one O2 molecule on free-standing monolayer 1H-MoS2 with a vacancy of one Mo and three of its S neighbours (cut from the upper face) (dissociated and chemisorbed) was studied in r2SCAN+rVV10 (remark: the defect has reconstructed, with an atom moved to another site; one such state, which may not be the lowest), where its greatest distance by which a membrane atom is displaced equals 0.71 Å, its total spin magnetic moment equals 0.00 μ_B, its largest absolute site moment pointing against the main moment, in its PAW sphere equals 0.45 μ_B and its largest site-projected magnetic moment, absolute value within its PAW sphere equals 0.52 μ_B.